Ni2Al3 [P-3m1], helium trapped by the nickel vacancy, He with 8 Al and 5 Ni neighbors / r2SCAN+rVV10 on rescaled r2SCAN geometries (remark: not checked against measurements; a site further from the vacancy may bind it more) / binding energy of interstitial He to the vacancy (positive if they attract, without zero-point energy) 0.00 eV / binding energy of interstitial He to the vacancy (positive if they attract, with zero-point energy from r2SCAN) 0.01 eV
TiSi2 (titanium disilicide) [Cmcm], helium trapped by the silicon vacancy, most favorable of the nonequivalent Si sites, He surrounded by 6 Ti and 6 Si atoms / PBEsol on rescaled r2SCAN geometries (remark: not checked against measurements) / binding energy of interstitial He to the vacancy (positive if they attract, without zero-point energy) 2.21 eV / binding energy of interstitial He to the vacancy (positive if they attract, with zero-point energy from r2SCAN) 2.27 eV